Simulation summary

compound, theory, remark, hop frequency per pathway for crossing the descending step at 25 °C [s⁻¹], hop frequency per pathway for crossing the descending step at 100 °C [s⁻¹], hop frequency per pathway for crossing the descending step at 250 °C [s⁻¹], hop frequency per pathway for crossing the descending step at 400 °C [s⁻¹]
a single Rh adatom at a B step (with a triangular microfacet) of Cu(111), transition-state theory on r2SCAN+rVV10, "this method missed its lab check on barriers; the adatom is metastable, as it's lower once it enters or rearranges the surface", 0.047, 27, 36000, 2e+06